Formula, Symmetry, Case, Theory, Remark, Calculated E_g [eV], observed
Pt6Ni2Al, -, "film with its surfaces parallel to the (001) planes, ~8 Å thick, indexed on the ordered crystal's axes, outermost Pt replaced by Pd", PBEsol+SOC, -, 0.00, -
pyrite-type RuSe2 (001), -, 12.0 Å slab, HSE06@PBE, -, 1.37, "bulk RuSe2 (Pa-3): optical gap = 1.0 eV (300 K, direct)"
AuAl2, -, "film with its surfaces parallel to the (311) planes, approx. thickness 13 Å, In instead of the outermost Al", r2SCAN meta-GGA, -, 0.00, -
tetragonal Cs2NaLiTe2, P-4m2, -, B3LYP, -, 3.55, -
tetragonal Ba2Sc2Sb2P, I4/mmm, -, HSEsol, -, 0.00, -
Pd2Se3, R-3c, -, HSE06 hybrid DFT, -, 0.00, -
rhombohedral InAl4AsSb4 (11-20), R3m, 4.3 Å slab, DFT (PBEsol), -, 1.44, -
rhombohedral Rh4NiSi2 (10-11), R-3m, 10.3 Å slab, HSE06 hybrid DFT, -, 0.00, -
trigonal NiAuAgIn2 (11-20), P3m1, 8.8 Å slab, DFT (PBEsol), -, 0.00, -
monoclinic Au4GeBi2 (010), P21/m, 9.2 Å slab, DFT (PBEsol), -, 0.00, -
monoclinic CaMgCu4Si2Se6Te2, Cm, -, PBEsol+D3, -, 0.61, -
orthorhombic CaMnOS, Cmc21, -, r2SCAN meta-GGA, not the ground state, 1.75, -